- amorphous SiO2 surface with an OH density of 4.1 nm⁻², reaction O-H* + SiMe3(NHSiMe3) → O-SiMe3* + SiMe3(NH2) (SiMe3(NHSiMe3) = hexamethyldisilazane), at a gas pressure of 10 Pa, in a 1.45 nm² simulation cell: transition-state theory on optB88-vdW//r²SCAN+rVV10 (remark: not checked against measurements; one patch of a glass that a learned potential made; the reference surface relaxed to a lower form; the slab has a lower form) base-10 logarithm of the product desorption rate constant in s⁻¹ at 250 °C 11.4
- InGaZnO4 in the amorphous state, Zn atom (bonded to 4 O; 3.64 Å from the defect) at an O vacancy holding two H (charge 0; as two H on metals; the missing O was bonded to 2 In, 1 Ga and 1 Zn; nearest metals Ga at 2.1 Å, In at 2.2 Å, Zn at 2.3 Å, In at 2.5 Å and Zn at 3.2 Å): LAK on r²SCAN geometries (remark: such values missed their lab check; a learned potential made the glass) ⁶⁷Zn C_Q -21.8 MHz
- bare monoclinic-phase HfO2 (-111) substrate, F atom (bonded to S, and to Hf of the surface) of intact adsorbed SF6, 0.76 nm⁻² coverage: HSE06 ΔSCF on r²SCAN+rVV10 geometries (remark: its lab check passed, but had no case like this; less sure, as electrons probably drifted into a level that the hole pulls down) F 1s XPS binding energy referred to the vacuum level of the surface before adsorption and calibrated to a single measured peak 694.21 eV
- NH2NH/Ru(0001): rev-vdW-DF2 smallest bond length between N of the adsorbate and Ru of the surface 2.12 Å, N–H bond length in the adsorbate 1.03 Å, intra-adsorbate N–N bond length 1.45 Å